Computed values

When Ir2PdPtO8 (Immm) is calculated with DFT (LDA) (remark: doubtful: it includes the strain energy of another functional's geometry), the mixing enthalpy with respect to Cmmm IrPdO₄ and Cmmm IrPtO₄ is -4.648 meV atom⁻¹.